β-silicon nitride, Fe on the Si site, charge -2, spin 2, about Cs symmetry, nucleus: N with 2 Si at 1.65 Å and 1 Fe at 1.95 Å, 1.95 Å from the atom with the most spin / HSE06 hybrid DFT / isotropic part of the nitrogen-14 hyperfine tensor: 2.76 MHz / ¹⁴N dipolar HFCC A_dip (A∥ = A_iso + 2A_dip): 0.60 MHz / C_Q(¹⁴N): 1.33 MHz / asymmetry of the EFG tensor: 0.61 / spin density integrated over the atom's Voronoi cell: 0.073 electrons / PAW-sphere s spin population of the atom: 0.004 electrons